Simulation summary

bare tungsten(110), reaction MoCl5 → MoCl4* + Cl* at a full inhibitor layer of trimethoxy(propyl)silane (bound by Si(nPr)(OMe)3 → SiC5H13O2* + CH2O* + ½ H2; 2.0 per nm²), less one molecule per cell,, cell footprint 1.48 nm², gas pressure set to 10 Pa
functional: transition-state theory on optB88-vdW//r2SCAN+rVV10
remark: not checked against measurements; from a constrained structure, not a true saddle; other bonds change too; the reference layer relaxed to a lower form; with estimated vibrations
log10 of the reverse rate constant in s⁻¹ at 400 °C: 8.5